{"formula": "Au3CuSn3", "sg": "R-3", "xc": "DFT (r2SCAN)", "energy of formation [eV per atom]": 0.0}
{"formula": "Ti4Mo3", "sg": "R-3m", "xc": "vdW-DF3-opt1", "remark": "doubtful: it includes the strain energy of another functional's geometry", "energy of formation [eV per atom]": -0.1}
{"formula": "Cu4Ni2SiGeO10", "sg": "Cm", "xc": "DFT (PBEsol)", "remark": "doubtful", "energy of formation [eV per atom]": -1.1}
{"formula": "Hf5ZrCoIn2", "sg": "Amm2", "xc": "PET-OMat-S (machine-learned potential)", "energy of formation [eV per atom]": -0.2}
{"formula": "Rb2PbCd2Se4", "sg": "C2/m", "xc": "hybrid DFT (HSE06)", "energy of formation [eV per atom]": -0.9}
{"formula": "RuFe2Al3", "sg": "P4/mmm", "xc": "hybrid DFT (HSE06)", "remark": "doubtful: it includes the strain energy of another functional's geometry", "energy of formation [eV per atom]": -0.3}
{"formula": "Pd3TeSe3", "sg": "Cm", "xc": "DFT (PBEsol)", "energy of formation [eV per atom]": -0.3}
{"formula": "SrRh2Sn2", "sg": "P4/nmm", "xc": "DFT (r2SCAN)", "energy of formation [eV per atom]": -0.7}